Calculated properties

## AlNi (No. 221), tin atoms randomly occupying aluminum lattice sites, 6.1 per 100 lattice sites, or 12% of the Al sites
GGA-PBEsol results
typical distance from Sn to the nearest Sn: 3.69 Å
typical distance from Sn to the nearest Al: 2.89 Å
typical distance from Sn to the nearest Ni: 2.54 Å
typical distance from Al to the nearest Al: 2.83 Å
typical distance from Al to the nearest Ni: 2.45 Å
typical distance from Ni to the nearest Ni: 2.81 Å